## monoclinic ZrO₂, Al_Zr–Si_Zr pair, charge 0, spin 1/2, about C1 symmetry, nucleus: Zr with 7 O at 2.07 to 2.22 Å, 2.22 Å from the atom with the most spin
r2SCAN on HSE06 geometries results
remark: a lower, rearranged state exists
⁹¹Zr quadrupole coupling constant CQ: -46.5 MHz
atomic spin population (Voronoi partitioning): -0.011 electrons